Task: estimate the an estimate of the branch point (r2SCAN+rVV10) result for monoclinic ordered Ba$_3$Sb$_{0.5}$P$_{1.5}$ (P2$_1$/m).
Answer: charge neutrality level above the VBM 0.28 eV

Q: What does an estimate of the branch point (r2SCAN) give for rock-salt MgSe (Fm-3m)?
A: The charge neutrality level above the VBM is 1.65 eV.

Task: estimate the an estimate of the branch point (r2SCAN) result for cubic ordered CdTe$_{0.25}$S$_{0.75}$ (P-43m).
Answer: charge neutrality level above the VBM 1.24 eV

Q: What does an estimate of the branch point (r2SCAN) give for Zn5Se4S (R3m)?
A: The charge neutrality level above the VBM is 1.23 eV.

Q: What does an estimate of the branch point (r2SCAN+rVV10) give for In2AlP3 (Imm2)?
A: The charge neutrality level above the VBM is 0.61 eV.

Q: What does an estimate of the branch point (r2SCAN) give for zinc blende ZnSe?
A: The charge neutrality level above the VBM is 1.27 eV.

Task: estimate the an estimate of the branch point (r2SCAN+rVV10) result for tetragonal In$_2$GeSe (I-42d).
Answer: charge neutrality level above the VBM 0.34 eV

Q: What does an estimate of the branch point (r2SCAN+rVV10) give for tetragonal BaCdSbF (P4/nmm)?
A: The charge neutrality level above the VBM is -0.36 eV.

Q: What does an estimate of the branch point (r2SCAN) give for Zn4SeS3 (I-42m)?
A: The charge neutrality level above the VBM is 1.48 eV.

Task: estimate the an estimate of the branch point (r2SCAN) result for Zn3BeSe4 (P-43m).
Answer: charge neutrality level above the VBM 1.34 eV

Task: estimate the an estimate of the branch point (r2SCAN+rVV10) result for Mg2ZnS3 (Cc).
Answer: charge neutrality level above the VBM 2.15 eV

Task: estimate the an estimate of the branch point (r2SCAN) result for ZnO (F-43m).
Answer: charge neutrality level above the VBM 2.30 eV

Task: estimate the an estimate of the branch point (r2SCAN+rVV10) result for BaSnS3 (Pnma).
Answer: charge neutrality level above the VBM 1.14 eV

Q: What does an estimate of the branch point (r2SCAN) give for ZnTe (F-43m)?
A: The charge neutrality level above the VBM is 0.80 eV.

Q: What does an estimate of the branch point (r2SCAN+rVV10) give for orthorhombic SrGeSe$_2$ (Pnma)?
A: The charge neutrality level above the VBM is 0.06 eV.

Task: estimate the an estimate of the branch point (r2SCAN+rVV10) result for monoclinic Ba$_2$GeTe$_2$Se$_2$ (P2$_1$/m).
Answer: charge neutrality level above the VBM 0.75 eV

Task: estimate the an estimate of the branch point (r2SCAN) result for orthorhombic BaZnOS (Cmcm).
Answer: charge neutrality level above the VBM 1.60 eV

Task: estimate the an estimate of the branch point (r2SCAN+rVV10) result for rhombohedral AlGeTe$_3$ (R-3).
Answer: charge neutrality level above the VBM 0.54 eV